Simulation summary

| Formula | Theory | Remark | Standard-state reduction potential referenced to SHE [V] |
|---|---|---|---|
| aqueous half-reaction [MoF2(OH)2(H2O)2] + e⁻ ⇌ [MoF2(OH)2(H2O)2]⁻ | ωB97M-V/C-PCM//B3LYP-D4 with no outer waters and a literature proton hydration energy | the same calculation in ωB97M-V/SMD missed its lab check | -0.76 |